First-principles data

Pd6Au3In2Sb (Immm), (001) surface, 19.3 Å film by EV93 -> work function 4.1 eV
ScCu2O4 (I41/a), neutral H interstitial, 28-atom cell by BEEF-vdW -> density of states within about 0.4 eV of the Fermi level 0.327 states/eV per atom, spin polarisation near the Fermi level 31.40 %, net spin moment of the cell 4.611 μB, largest spin moment on one atom 0.483 μB
ZrSnCl₆ (R-3), Sb_Sn defect, substitution level 1/4 by LAK -> calculated widest gap near the Fermi level 2.096 eV, calculated gap between filled and empty levels 0.000 eV
CaGe₃, thin (101)-oriented layer, ≈13 Å thick, Ge → Si substitution at the outermost Ge sites by HSE12s -> work function 4.2 eV
MgCd3Hg4Se8 (C2) by PBEsol -> volume 26 Å³/atom
WTa₄Se₁₀, atomically thin sheet by HISS -> density of states within about 0.4 eV of the Fermi level 0.237 states/eV per atom
V4AgGaC2 (P-6m2), (11-20) surface, 7.2 Å film by r²SCAN -> density of states within about 0.2 eV of the Fermi level 0.733 states/eV per atom
Zn₂Ni₄Ti₅Hf (I4/mmm) by PET-OMat-S (machine-learned potential) -> energy of formation -0.3 eV/atom
Sr2YSbO6 (R-3), (11-20) surface, 8.8 Å film by vdW-DF2 -> calculated smallest direct gap 2.380 eV
Al₃Y₅C₄ (P4/mbm) by HSE06 -> density of states within about 0.4 eV of the Fermi level 0.238 states/eV per atom
Pt₈Mn (I4/mmm), V_Pt× defect (next to 1 Mn and 11 Pt), Pt-rich limit, 27-atom supercell by r2SCAN+rVV10 (remark: doubtful: it includes the strain energy of another functional's geometry) -> defect formation energy 1.6 eV
Zr2Sn3S5Se5 (P3m1), I substituting for Se (site 5 of 5), 1 in 15 by r2SCAN+D3(BJ)-ATM (remark: doubtful: it includes the strain energy of another functional's geometry) -> substitution energy 0.3 eV
Ag₄ZnMgSi₂S₈ (Amm2) by BLYP (remark: doubtful: it includes the strain energy of another functional's geometry) -> energy of mixing from MgAg2SiS4 and ZnAg2SiS4 in the I-42m structure 1.671 meV/atom
InZr₃ (I4/mmm), In_Zr× defect (site 1 of 2), 36-atom simulation cell by r²SCAN -> density of states within about 0.4 eV of the Fermi level 0.881 states/eV per atom
HgLiCsSe₂ (C2/m), Csᵢ× defect, vs. pure elements, 30 atoms/cell by PET-OMAD-S (machine-learned potential) -> defect formation energy 0.4 eV
Pb4Sn2S3Te3 (P3m1) by r²SCAN -> lattice constant a 4.390 Å, lattice constant c 21.42 Å
Ir₅WTi₆ (010) surface (Cmmm), 19.3 Å thin film by HSE06 (remark: doubtful: it includes the strain energy of another functional's geometry) -> surface energy 2.1 J/m2
Mg4Ge2SnSiN8 (C2) by HSE06 -> volume 12 Å³/atom
SnSe (P2₁/m), atomically thin sheet, thickness of 2 layers by rVV10 (remark: doubtful: the cells may differ in a second way, such as a distortion that only some of them made, so their differences needn't come from the stated change) -> hole mass (harmonic mean over directions) 0.203 m_e
GaPt₂La (P6₃/mmc) by PET-OMAD-S (machine-learned potential) -> bulk modulus 103 GPa
Cu₃Pt₃Ti₂ (10-10) surface (R32), 8.1 Å thin film by r²SCAN -> surface energy 2.0 J/m2
HgZn2Se2Te (P3m1), Fe substituting for Zn (next to 4 Se), 1 in 8 by HSE06 -> calculated gap between filled and empty levels 0.982 eV, net spin moment of the cell 4 μB, largest spin moment on one atom 3.570 μB
WTaN₂ (110) surface (Cmc2₁), 4.1 Å thin film by HISS -> work function 3.2 eV
CuLi₂AsS₄ (I-42m) by vdW-DF3-opt1 -> calculated widest gap near the Fermi level 0.911 eV, calculated gap between filled and empty levels 0.911 eV